Calculated properties

| Crystal | Space group | System | Theory | Remark | Result |
|---|---|---|---|---|---|
| one added water molecule (whole or as two hydroxyls) in amorphous Ga-Zn oxide (Ga:Zn = 5:1) | - | charge 0, as two hydroxyls, with O bonded to Ga at 1.93 Å, Ga at 2.10 Å, and O bonded to Ga at 1.90 Å, Ga at 1.97 Å | r2SCAN | a learned potential made the glass | harmonic wavenumber of the highest localised defect vibration (host immobilised) 3288 1/cm; average Bader charge of those O atoms -1.31 e |
| CeF₄(H₂O)₄(aq) + F⁻ = CeF₅(H₂O)₂⁻ + 2 H₂O | - | - | ωB97M-V/SMD//B3LYP-D4 with 12 explicit outer waters | this method missed its lab check; the method's mean absolute error on like measurements is 1.8 log units | log K for binding at 25 °C 2.0; standard Gibbs free energy of reaction at 25 °C -11.3 kJ mol⁻¹ |
| the Σ59 (553)[1-10] symmetric tilt grain boundary in rock-salt MgO | - | - | r2SCAN | not checked against measurements | W_sep (work of separation) 2.99 J/m² |
| CCHCHCC* → CHCC* + CHC* on Mo(110) | - | - | optB88-vdW//rev-vdW-DF2 | the same calculation in rev-vdW-DF2 missed its lab check | intrinsic activation energy of the surface step, from the adsorbed reactant 1.16 eV |
| β-gallium(III) oxide | C2/m | Mg-H pair (Mg_Ga–Hᵢ), ground-state structure at each charge state q | HSEsol | the supercell may bias an open shell's anisotropy; not checked against measurements | minimum principal component of the elastic dipole tensor, charge state +1, Fermi level at the valence band maximum (positive for expansion) 1.4 eV; P2 (principal elastic dipole components ordered P1 ≤ P2 ≤ P3, positive = expansive), q = +1, EF = E_VBM 6.8 eV; most positive principal value of the elastic dipole tensor for charge state +1, Fermi level pinned at the VBM (positive for an expansive defect) 9.9 eV |
| baddeleyite (zirconium dioxide) | - | Zr-site Ti, charge +1, spin 1/2, about C1 symmetry, nucleus: O with 3 Zr at 2.03 to 2.21 Å, 2.78 Å from the atom with the most spin | DD-PBE0 on HSE06 geometries | a lower, rearranged state exists | isotropic part of the ¹⁷O hyperfine tensor -6.33 MHz; b(¹⁷O) in A∥ = a + 2b -6.90 MHz; ¹⁷O CQ -1.24 MHz; spin-up minus spin-down electron count in the atom's Voronoi cell 0.039 electrons |
| wurtzite aluminum nitride | - | Al-site Mn, orientation-averaged, defect charge +2, spin moment 2 μB, concentration 1·10²⁰ cm⁻³, neglecting scattering by free electrons and holes | HSE06 (partly with r2SCAN force constants) + T-matrix and Boltzmann transport | the same calculation in r2SCAN missed its lab check on dopants that give free carriers; the defect's scattering is probably a little low; leaves out scattering by the defect's spin or reorientation | κph at 300 K for a 20 nm phonon-boundary scattering length 28.4 W m⁻¹ K⁻¹; κph at 300 K for a 100 nm phonon-boundary scattering length 60.5 W m⁻¹ K⁻¹; κph at 300 K for a 1000 nm phonon-boundary scattering length 114 W m⁻¹ K⁻¹ |
| clean Si(001)-(2×1) surface | - | band of the Si-Si stretch of SiH3 bonded to Si (one mode per cell) at the reacting site after the step Si2H6(g) → Si2H5* + H* (at the two atoms of one dimer (bare Si and bare C)), A_cell = 2.4 nm² | PBEsol | not checked against measurements; the product may have lower forms; rough, from few k-points | infrared intensity per cell, sum of the two in-plane polarizations 35 km/mol |
| Si(111) with an overlayer of SiO₂ | - | mean line of the regular Si atoms inside the amorphous SiO2 in a stack | PBEsol ΔSCF on HSE06 geometries | one small model of the interface; the frozen core made Si's shifts 12% too large in test molecules; includes this model's interface dipole | Si 2p XPS peak shift towards higher binding energy from the average position inside the elemental silicon 3.58 eV |
| an O vacancy near the interface of amorphous HfO2 on amorphous In2O3 | - | 6.5 Å into the amorphous In2O3 from interface 1, at a site bonded to 4 In | HSE06 | one site in one model; a charge may be bound only by the small cell | net spin polarization N↑ − N↓ in charge state +1 1 μB; smallest In-In interatomic distance across the vacant site (charge state +1) 3.56 Å; largest Hirshfeld-projected spin on any one atom, an In atom, charge state +1 0.10 μB |
| TS3 structure on the Si–O cleavage pathway of Si(OH)₃-OSi(OH)₃ (a molecular model of SiO₂) reacting with H₃PO₄ in water | - | 3 further explicit waters, etchant at 1 mol/L, associative path; at this point: Si-O breaks | ωB97M-V/SMD//B3LYP-D4 | - | Wiberg bond order (WBO) of the silicon–oxygen bond to the leaving group 0.24; intrinsic atomic orbital (IAO) charge on the Si center 1.91 e; net atomic charge of the leaving O from IAO population analysis -0.88 e |
| R-type MoSe₂ homobilayer with AbA AbA stacking | - | layers pressed together at 8 GPa, registry given from bottom to top, anions as capital letters | HSE06-D3(BJ) on r2SCAN+rVV10 geometries | not checked against measurements; sensitive to the layer spacing, which this method didn't relax | ΔH relative to AbA BcB 442.27 meV per unit cell |
| amorphous multicomponent oxide with In, Ga and Zn cations in a mole ratio of 3:1:1 | - | In atom (bonded to 6 O; 3.58 Å from the defect) at an O vacancy (charge +2; the missing O was bonded to 4 In; nearest metals In at 2.3 Å, In at 2.4 Å, In at 2.5 Å, In at 2.6 Å and In at 3.6 Å) | HSE06 on r2SCAN geometries | such values missed their lab check, which had only other elements; a learned potential made the glass; the sign means little, as η is near 1 | indium-115 quadrupolar coupling C_Q -133 MHz |
| NF₃ on TiN(111) terminated by a complete O layer in the following N positions, with H on one third of the O | - | coverage 1.08 per nm², reacted: split into NF2 (on Ti) and F (on Ti), 1 F-N bond opened | r2SCAN+rVV10 | not checked against measurements; an idealized termination; other products may be lower | adsorption energy with surface reaction, referenced to the gas-phase molecule (exothermic negative) -3.47 eV |
| subsurface F migration toward the Si-terminated (111) surface of TiSi₂ (C54) | - | axes a < b < c, the most weakly bound atom of an adsorbed layer of 10.3 F atoms/nm² (7 per cell), with the others left on the surface, from its most stable site up to 2.15 Å deep to that on the surface | BEEF-vdW on rescaled rev-vdW-DF2 geometries | not checked against measurements; the clean surface is partly reconstructed; the layer reconstructs the surface, and other reconstructions may be lower; a whole plane shifted sideways, so it may depend on the slab's size; the saddle leads to a state with a displaced host atom | zero-point-exclusive overall barrier height 0.20 eV |
| TiCp2Me2 adsorbed on hydroxylated α-Al2O3(0001), with 15.3 bridging OH per nm² | - | 0.73 intact molecules per nm² | ωB97M-V//r2SCAN+rVV10 | not checked against measurements | adsorbate binding energy Eb (more negative = stronger binding) -0.94 eV |
| WAl₅ | P6₃22 | aluminum–tungsten divacancy | r2SCAN | not checked against measurements; uses lower magnetic states in which it wasn't relaxed | complex binding energy for Al vacancy and W vacancy (energy released on pairing) 0.38 eV |
| gas-phase dissociative electron attachment e⁻ + c-C4F6 → C4F5 (SMILES F[C]1C(F)=C(F)C1(F)F) + F⁻ | - | parent molecule: hexafluorocyclobutene | r2SCAN-D4//ωB97X-D3(BJ) | not checked against measurements | thermochemical threshold at 0 K 1.48 eV |
| indium(III) phosphide | F-43m | In-site Be at the 30° P-core Shockley partial, Burgers vector 1/6⟨112⟩, line along ⟨110⟩, glide plane (111), core structure: glide set, with its core atoms paired along the line, one defect per 16.7 Å of line | HSE06 on r2SCAN geometries | not checked against measurements | stable q (core site, EF − EV = Eg/2) -1 e; stable q (bulk site, EF − EV = Eg/2) -1 e |
| GaAs (F-43m) with Si on 3.7% of the As sites (8.1×10²⁰ cm⁻³) | - | periodic array of neutral dopants, at the undoped r2SCAN lattice | r2SCAN | not checked against measurements | calculated ΔEg from dopant-induced strain only 0.010 eV |
| gaseous Rh(NH2)3⁻ | - | doublet, anion of: triamidorhodium | ωB97X-D3(BJ) | - | zero-point energy EZP 2.002 eV |
| the gas-phase dissociative ionization e⁻ + InHBr2 → InBr2 + H⁺ + 2 e⁻ | - | - | r2SCAN-D4//ωB97X-D3(BJ) | not checked against measurements | thermochemical threshold at 0 K 16.26 eV |
| the gas-phase dissociation AlBr3 → AlBr2 + Br | - | - | PBE0-D3(BJ)//ωB97X-D3(BJ) | not checked against measurements | bond dissociation energy (BDE) at 0 K 4.08 eV |
| alpha-tellurium dioxide | P4₁2₁2 | interstitial Cu | HSE06 | a lower state may be missing; this method missed its lab check on levels | zero-phonon line for electron capture in charge state +2 2.63 eV; reorganization energy for electron capture by the q = +2 defect 1.03 eV; average phonon energy for electron capture in charge state +2 54 meV; classical NMP barrier (e⁻ capture, initial charge state +2) 0.63 eV; PL band maximum ħω_max for radiative capture of a CBM electron in charge state +2 1.61 eV; free-to-bound emission linewidth at 300 K (electron capture in charge state +2) 0.63 eV |
| an isolated pair of neutral H and Sr atoms | - | lowest electronic state found, head-on collision, by centre-of-mass energy | scalar-relativistic LDA | not checked against measurements | apsis of the collision at 1 eV 1.405 Å; apsis of the collision at 3 eV 1.273 Å; apsis of the collision at 10 eV 1.029 Å; apsis of the collision at 30 eV 0.768 Å; apsis of the collision at 100 eV 0.515 Å; apsis of the collision at 300 eV 0.3201 Å |
| amorphous multicomponent oxide with In, Ga and Zn cations in a mole ratio of 4:1:1 | - | O atom (bonded to 3 In; 2.64 Å from the defect) at an O vacancy holding one H (charge +1; as H on metal; the missing O was bonded to 1 In and 2 Ga; nearest metals Ga at 1.8 Å, In at 2.3 Å, Ga at 2.7 Å, In at 3.6 Å and In at 3.6 Å) | r2SCAN | such values missed their lab check; a learned potential made the glass | oxygen-17 quadrupolar coupling C_Q 5.38 MHz; electric field gradient asymmetry parameter 0.32 |
| subsurface O interstitial in Rh(111) | - | weakest-bound of 3 O_ads per cell (5.3 nm⁻²) taken to its lowest-energy O_sub site ≤ 2.15 Å deep, the rest remaining O_ads | r2SCAN+rVV10 on rescaled rev-vdW-DF2 geometries | the same calculation in rev-vdW-DF2 missed its lab check on pure metals; the slab may have a lower magnetic state | energy with respect to surface-adsorbed O 2.16 eV |
| amorphous multicomponent oxide with In, Ga and Zn cations in a mole ratio of 1:3:6 | - | Ga atom (neighbours O at 1.80, 1.83, 1.84 and 1.90 Å; nearest metal Zn at 2.77 Å; 3.07 Å from the defect) at an O vacancy (charge +1; the missing O was bonded to 1 Ga and 3 Zn; nearest metals Zn at 2.1 Å, Zn at 2.2 Å, Zn at 2.5 Å, Ga at 2.5 Å and Ga at 3.1 Å) | LAK on r2SCAN geometries | a learned potential made the glass; this form is never the stable one in HSE06 | s-projected atomic spin population (PAW sphere) 0.002 electrons; p-projected spin density integrated over the atomic PAW sphere 0.006 electrons; d component of the site-projected spin magnetisation (PAW sphere) 0.003 electrons |
| gaseous Ni(O2CH)⁻ | - | triplet, anion of: (formato)nickel | ωB97X-D3(BJ) | a ground state's spin is unsure | zero-point energy EZP 0.625 eV; lowest normal-mode frequency (harmonic) 138 1/cm; highest harmonic frequency ω_max 2892 1/cm |
| reaction Ir(EtCp)(CO)2* + O* → Ir(CO)2* + cyclo[C(CH2CH3)(O)CHCHCHCH]* on Ir(111) | - | - | r2SCAN+rVV10//rev-vdW-DF2 | this method puts whole depositions too far uphill | ΔrE for separately adsorbed species 0.27 eV |
| wurtzite gallium(III) nitride | P6₃mc | As-B pair (As_N–B_Ga), ground-state structure at each charge state q | HSE06 | not checked against measurements | shift of the defect formation energy on -1.5% hydrostatic volume change, q = +1, Fermi level pinned at the valence band maximum 90 meV; shift of the defect formation energy on +1.5% hydrostatic volume change, q = +1, Fermi level pinned at the valence band maximum -92 meV; change in defect formation energy at -2% biaxial strain in the (001) plane for charge state +1, with the Fermi level at the VBM 212 meV; change in defect formation energy at +2% biaxial strain in the (001) plane for charge state +1, with the Fermi level at the VBM -124 meV; formation energy at -1% strain under [100] uniaxial stress relative to the unstrained crystal, charge state +1, energetically most favourable orientation, Fermi level at the valence band maximum 61 meV; formation energy at +1% strain under [100] uniaxial stress relative to the unstrained crystal, charge state +1, energetically most favourable orientation, Fermi level at the valence band maximum -18 meV |
| +2 charge state of a peroxide created by self-trapping of holes in a-In-Zn-O (In-to-Zn ratio of 1 to 3) | - | within a few Å of a VBM O site, initial bond lengths: O–Zn 1.93 and 2.03 Å, O–In 2.09 Å | HSE06 | a learned potential made the glass; not checked against measurements, and a related check on crystals missed; one site in one model | charge-state transition level (2+/0) under the CBM 0.79 eV; charge-state transition level (2+/0) referenced to the VBM 1.14 eV |